| compound | space group | functional | remark | highest-frequency Γ mode without LO–TO splitting [cm⁻¹] |
|---|---|---|---|---|
| NiZnY2O6 | R-3 | r2SCAN+U | without LO-TO splitting | 670 |